Simulation summary

Sb6S4Te5, sheet; DFT (r2SCAN) (remark: doubtful); EA 4.36 eV
Ca3VN3 (Cmcm), (001) surface, 12.5 Å film; HISS; EA 2.24 eV
(0 1 0) SrSn<sub>5</sub>Te<sub>6</sub> surface (C2/m, No. 12), 20.2 Å slab; SG4; EA 4.28 eV
(0 0 1) thenardite-type Cd<sub>2</sub>SiO<sub>4</sub> surface, 8.9 Å slab; MS-B86bl; EA 4.92 eV
(11-20) SrMnTeO<sub>6</sub> surface (P312, No. 149), 5.1 Å slab; BEEF-vdW; EA 5.37 eV
(11-20) Sr<sub>2</sub>TeBr<sub>2</sub> surface (P-3m1, No. 164), 4.7 Å slab; hybrid DFT (HSE06); EA 2.13 eV
(1 1 0) InCu<sub>3</sub>O<sub>2</sub> surface (Cmce, No. 64), 6.9 Å slab; hybrid DFT (HSE06); EA 3.90 eV
(1 0 0) MgHg<sub>2</sub>Zn<sub>2</sub>Te<sub>5</sub> surface (I-4m2, No. 119), 4.5 Å slab; HSEsol; EA 3.35 eV
InSb<sub>3</sub>STe<sub>5</sub> (Cm, No. 8), 2D sheet, N = 3 layers; vdW-DF3-opt2 (remark: doubtful); EA 5.09 eV
CsHSe (P21/m), (110) surface, 10.8 Å film; DFT (LDA); EA 2.02 eV
(11-20) ZnAlAsSe surface (R3m, No. 160), 8.0 Å slab; DFT-PBEsol; EA 3.84 eV
MgS<sub>2</sub>C<sub>2</sub>O<sub>6</sub>F<sub>6</sub> (R-3, No. 148), 2D sheet, 1-layer; vdW-DF2; EA 1.06 eV
Ge<sub>2</sub>SeTe (Pmc2<sub>1</sub>, No. 26), 2D sheet, 1-layer; rev-vdW-DF2; EA 3.66 eV
(11-20) Ca<sub>2</sub>AuO<sub>2</sub>Br surface (R-3m, No. 166), 7.5 Å slab; r2SCAN+D4; EA 1.57 eV
(11-20) InGa<sub>3</sub>PAs<sub>3</sub> surface (R3m, No. 160), 10.1 Å slab; SOGGA; EA 4.15 eV
ferruccite (NaBF<sub>4</sub>), (1 0 0) slab, 6.8 Å slab; DFT (LDA); EA 1.90 eV
(0 1 0) double perovskite LiLa<sub>2</sub>SbO<sub>6</sub> surface, 11.5 Å slab; vdW-DF-cx; EA 3.05 eV
(1 0 0) BaCuSeF surface (P4/nmm, No. 129), 4.2 Å slab; HISS+SOC; EA 2.33 eV
Cs2PbZn2S4 (C2/m), (010) surface, 8.1 Å film; DFT (r2SCAN); EA 2.08 eV
Cd2OS (Cm), (010) surface, 5.8 Å film; hybrid DFT (HSE06); EA 4.03 eV
(1 0 0) Na<sub>3</sub>LiWO<sub>5</sub> surface (P-1, No. 2), 10.4 Å slab; r2SCAN+D3(BJ); EA 0.54 eV
RbSrCl2Br (100) (P4/mbm, #127), 11.4 Å film; DFT (r2SCAN); EA 1.85 eV
WMoVSe<sub>6</sub>, 2D sheet; hybrid DFT (HSE06); EA 4.99 eV
(11-20) Ta<sub>2</sub>VO<sub>6</sub> surface (P-31m, No. 162), 10.3 Å slab; LDA+U; EA 4.40 eV